{"compound": "In3P2Sb", "space_group": "P3m1", "system": "Te_P (site 1 of 2), 1/8 substitution", "method": "DFT (LDA)", "lattice constant a [Å]": 4.332, "c-axis lattice parameter [Å]": 10.55, "average distance from the impurity site to the 4 nearest atoms [Å]": 2.870, "relative change in volume per atom [%]": 3.502}
{"compound": "strontium boride (SrB6)", "space_group": "Pm-3m", "system": "(110) slab, t_film = 14.8 Å", "method": "SCAN", "WF [eV]": 4.91, "measured": "SrB6 (Pm-3m): work function 2.67 eV (thermionic emission)"}
{"compound": "face-centered cubic Co", "system": "(111) slab, t_film = 8.1 Å", "method": "DFT (PBE)", "computed band gap [eV]": 0.00, "measured": "bulk Co (A1, Fm-3m): band gap 0 eV (metallic, no gap)"}
{"compound": "Ge", "space_group": "P-3m1", "system": "neutral V_Ge, pure-element reservoirs, 36-atom supercell", "method": "SevenNet-l3i5 (machine-learned potential)", "formation energy E_f [eV]": 1.50, "measured": "Ge (Fd-3m): vacancy formation energy 2.01 eV"}